Simulation summary

r²SCAN run on GaIr₅Sc₂Si₂ (P4/mbm) finished: principal component of the electric field gradient at the scandium site = 2.56 ×10²¹ V/m², quadrupole asymmetry parameter for scandium = 0.24, absolute value of eQV_zz/h at the scandium nucleus = 13.6 MHz, position of the highest-frequency peak in the scandium NQR spectrum = 2.90 MHz, principal component of the electric field gradient at the gallium site = 0.70 ×10²¹ V/m², quadrupole asymmetry parameter for gallium = 0.00
r²SCAN run on FeCo₃S₄ (P-43m) finished: principal component of the electric field gradient at the cobalt site = -0.78 ×10²¹ V/m², quadrupole asymmetry parameter for cobalt = 0.00, absolute value of eQV_zz/h at the cobalt nucleus = 7.91 MHz, position of the highest-frequency peak in the cobalt NQR spectrum = 1.69 MHz, principal component of the electric field gradient at the iron site = 0.00 ×10²¹ V/m², principal component of the electric field gradient at the sulfur site = -0.08 ×10²¹ V/m²
r²SCAN run on Sc3RuIn3Si2 (P-62m) finished: principal component of the electric field gradient at the silicon site = -2.02 ×10²¹ V/m², quadrupole asymmetry parameter for silicon = 0.00
r²SCAN run on PbNiY (Pnma) finished: principal component of the electric field gradient at the lead site = 24.3 ×10²¹ V/m², quadrupole asymmetry parameter for lead = 0.14
r²SCAN run on Li₄GeTcO₆ (C2) finished: principal component of the electric field gradient at the germanium site = -0.71 ×10²¹ V/m², quadrupole asymmetry parameter for germanium = 0.94, absolute value of eQV_zz/h at the germanium nucleus = 3.36 MHz, position of the highest-frequency peak in the germanium NQR spectrum = 0.517 MHz, principal component of the electric field gradient at the technetium site = 3.25 ×10²¹ V/m², quadrupole asymmetry parameter for technetium = 0.07
r²SCAN run on In₃PbNa₃O₈ (R-3m) finished: principal component of the electric field gradient at the indium site = 5.83 ×10²¹ V/m², quadrupole asymmetry parameter for indium = 0.02, absolute value of eQV_zz/h at the indium nucleus = 109 MHz, position of the highest-frequency peak in the indium NQR spectrum = 18.1 MHz
r²SCAN run on Al₂AgLi₂ (R-3m) finished: principal component of the electric field gradient at the lithium site = -0.05 ×10²¹ V/m², quadrupole asymmetry parameter for lithium = 0.00, absolute value of eQV_zz/h at the lithium nucleus = 0.045 MHz, position of the highest-frequency peak in the lithium NQR spectrum = 0.023 MHz, principal component of the electric field gradient at the silver site = 1.90 ×10²¹ V/m², quadrupole asymmetry parameter for silver = 0.00
r2SCAN+rVV10 run on La4SI5 (C2/m) finished: principal component of the electric field gradient at the sulfur site = 1.50 ×10²¹ V/m², quadrupole asymmetry parameter for sulfur = 0.48, absolute value of eQV_zz/h at the sulfur nucleus = 2.52 MHz, position of the highest-frequency peak in the sulfur NQR spectrum = 1.31 MHz
r²SCAN run on Zn₂Pt₂ScLa (P-3m1) finished: principal component of the electric field gradient at the lanthanum site = -6.96 ×10²¹ V/m², quadrupole asymmetry parameter for lanthanum = 0.00, absolute value of eQV_zz/h at the lanthanum nucleus = 34.7 MHz, position of the highest-frequency peak in the lanthanum NQR spectrum = 7.43 MHz, principal component of the electric field gradient at the scandium site = 1.59 ×10²¹ V/m², quadrupole asymmetry parameter for scandium = 0.00
r²SCAN run on monoclinic thorium dicarbide finished: principal component of the electric field gradient at the thorium site = 13.6 ×10²¹ V/m², quadrupole asymmetry parameter for thorium = 0.04, absolute value of eQV_zz/h at the thorium nucleus = 1025 MHz, position of the highest-frequency peak in the thorium NQR spectrum = 307 MHz, principal component of the electric field gradient at the carbon site = -4.62 ×10²¹ V/m², quadrupole asymmetry parameter for carbon = 0.29
r2SCAN+U run on TlCeCu2F8 (I422) finished: principal component of the electric field gradient at the fluorine site = 9.21 ×10²¹ V/m², quadrupole asymmetry parameter for fluorine = 0.38
r²SCAN run on Nd₃Si₂S₈I (C2/c) finished: principal component of the electric field gradient at the silicon site = -0.91 ×10²¹ V/m², quadrupole asymmetry parameter for silicon = 0.37, principal component of the electric field gradient at the iodine site = -22.8 ×10²¹ V/m², quadrupole asymmetry parameter for iodine = 0.29, absolute value of eQV_zz/h at the iodine nucleus = 379 MHz, position of the highest-frequency peak in the iodine NQR spectrum = 112 MHz
r²SCAN run on Sc₅SeS₅ (C2/m) finished: principal component of the electric field gradient at the selenium site = 1.46 ×10²¹ V/m², quadrupole asymmetry parameter for selenium = 0.13
r²SCAN run on GaNi₆Mg₅ (Immm) finished: principal component of the electric field gradient at the gallium site = -0.61 ×10²¹ V/m², quadrupole asymmetry parameter for gallium = 0.08, absolute value of eQV_zz/h at the gallium nucleus = 2.54 MHz, position of the highest-frequency peak in the gallium NQR spectrum = 1.27 MHz
r²SCAN run on V₂As (Cmce) finished: principal component of the electric field gradient at the arsenic site = -1.49 ×10²¹ V/m², quadrupole asymmetry parameter for arsenic = 0.27, absolute value of eQV_zz/h at the arsenic nucleus = 11.2 MHz, position of the highest-frequency peak in the arsenic NQR spectrum = 5.67 MHz
r²SCAN run on Ni₈Zr₃Sc (R3m) finished: principal component of the electric field gradient at the scandium site = -0.47 ×10²¹ V/m², quadrupole asymmetry parameter for scandium = 0.00, absolute value of eQV_zz/h at the scandium nucleus = 2.51 MHz, position of the highest-frequency peak in the scandium NQR spectrum = 0.537 MHz
r²SCAN run on Al₄RhSr (Pmma) finished: principal component of the electric field gradient at the strontium site = -4.09 ×10²¹ V/m², quadrupole asymmetry parameter for strontium = 0.89, absolute value of eQV_zz/h at the strontium nucleus = 30.2 MHz, position of the highest-frequency peak in the strontium NQR spectrum = 4.69 MHz, principal component of the electric field gradient at the rhodium site = 1.86 ×10²¹ V/m², quadrupole asymmetry parameter for rhodium = 0.43
r²SCAN run on AlNi₅Sc₂B₂ (P4/mbm) finished: principal component of the electric field gradient at the scandium site = -2.22 ×10²¹ V/m², quadrupole asymmetry parameter for scandium = 0.10, absolute value of eQV_zz/h at the scandium nucleus = 11.8 MHz, position of the highest-frequency peak in the scandium NQR spectrum = 2.52 MHz, principal component of the electric field gradient at the aluminum site = 0.96 ×10²¹ V/m², quadrupole asymmetry parameter for aluminum = 0.00
r²SCAN run on zinc nickel cyanide (P4₂/mcm) finished: principal component of the electric field gradient at the zinc site = -0.79 ×10²¹ V/m², quadrupole asymmetry parameter for zinc = 0.00, absolute value of eQV_zz/h at the zinc nucleus = 2.34 MHz, position of the highest-frequency peak in the zinc NQR spectrum = 0.703 MHz, principal component of the electric field gradient at the nickel site = -5.08 ×10²¹ V/m², quadrupole asymmetry parameter for nickel = 0.01
r2SCAN+rVV10 run on Ba3WN3 (P63/m) finished: principal component of the electric field gradient at the nitrogen site = 4.56 ×10²¹ V/m², quadrupole asymmetry parameter for nitrogen = 0.87, absolute value of eQV_zz/h at the nitrogen nucleus = 2.25 MHz, position of the highest-frequency peak in the nitrogen NQR spectrum = 2.18 MHz
r2SCAN+rVV10 run on C28H36S2 (P-1) finished: principal component of the electric field gradient at the sulfur site = 17.1 ×10²¹ V/m², quadrupole asymmetry parameter for sulfur = 0.78, absolute value of eQV_zz/h at the sulfur nucleus = 28.7 MHz, position of the highest-frequency peak in the sulfur NQR spectrum = 15.7 MHz
r²SCAN run on Ga₃Cu₂ (C2/c) finished: principal component of the electric field gradient at the copper site = 1.30 ×10²¹ V/m², quadrupole asymmetry parameter for copper = 0.28, absolute value of eQV_zz/h at the copper nucleus = 6.90 MHz, position of the highest-frequency peak in the copper NQR spectrum = 3.49 MHz
r²SCAN run on AgFeCaP (P4/nmm) finished: principal component of the electric field gradient at the calcium site = -1.81 ×10²¹ V/m², quadrupole asymmetry parameter for calcium = 0.04, absolute value of eQV_zz/h at the calcium nucleus = 1.78 MHz, position of the highest-frequency peak in the calcium NQR spectrum = 0.382 MHz, principal component of the electric field gradient at the iron site = 0.96 ×10²¹ V/m², quadrupole asymmetry parameter for iron = 0.28
r²SCAN run on Ni₂BaP₂ (Fddd) finished: principal component of the electric field gradient at the barium site = -1.37 ×10²¹ V/m², quadrupole asymmetry parameter for barium = 0.61, absolute value of eQV_zz/h at the barium nucleus = 7.80 MHz, position of the highest-frequency peak in the barium NQR spectrum = 4.13 MHz, principal component of the electric field gradient at the nickel site = 0.65 ×10²¹ V/m², quadrupole asymmetry parameter for nickel = 0.34